| formula | space group | case | theory | remark | result | measured |
|---|---|---|---|---|---|---|
| VFe | Cmmm | on the lattice of MoFe | PBEsol | - | calculated electronic band gap 0.00 eV | - |
| Ge2NbSi2Ti | C2 | - | r²SCAN | - | mean atomic volume 15.1 Å³/atom | - |
| Cd2ZnSeTe2 | Imm2 | - | r²SCAN | - | mean atomic volume 30.8 Å³/atom | - |
| Al4As2PSb | Pmm2 | - | PET-OMat-S (machine-learned potential) | - | bulk modulus B 65 GPa | - |
| Ga2MgO4 | Fd-3m | lattice parameters set to CdGa2O4 values | PBEsol | - | average nearest-neighbor distance 2.057 angstrom; average distance from the Mg site to its 4 nearest neighbors 2.058 angstrom | - |
| MoS4W | P-6m2 | - | GLLB-SC | doubtful | average electron effective mass 0.61 m_e | - |
| half-Heusler CoSbTi | - | - | PBE | - | VRH shear modulus G 75.09 GPa; isotropic Young's modulus in the Voigt–Reuss–Hill (VRH) scheme 191.4 GPa; second-order elastic constant C11 259.1 GPa; second-order elastic constant C12 82.97 GPa; second-order elastic constant C44 67.50 GPa | Young's modulus = 196 GPa (half-Heusler, polycrystal, PEM) |
| S3Se3Sn2Ti | P3m1 | - | PBE+D3(BJ) | - | calculated electronic band gap 0.21 eV | - |